Computed values

With rev-vdW-DF2, we obtain for the reaction CoO(Cp)* → Co(Cp)* + O* on Co(0001) (remark: the barrier may be too low, as DFT didn't follow the whole path; the barrier may be far too high, as the path may not begin at the reactant's lowest pose) a breaking Co-O bond distance at the TS of 2.43 Å, an imaginary frequency of the transition state (magnitude, rigid slab) of 45 cm^-1, a net adsorbate charge at the transition state from Bader analysis of -1.25 e and a ΔE_ZPE‡ for the forward reaction of -0.16 eV.